DFT results

SnGe2Br6 [C2/m]
functional: optB88-vdW
mean electron effective mass: 0.39 electron masses

ZnAl$_4$P$_4$S [R3m, rhombohedral]
functional: DFT-PBEsol
mean electron effective mass: 0.35 electron masses

Rb$_2$TeS$_2$ [Cmc2$_1$, orthorhombic]
functional: TASK
mean electron effective mass: 0.57 electron masses

ordered Mg$_{0.4}$Zn$_{0.6}$S$_{0.8}$Se$_{0.2}$ [R3m, rhombohedral]
functional: r2SCAN+SOC
mean electron effective mass: 0.20 electron masses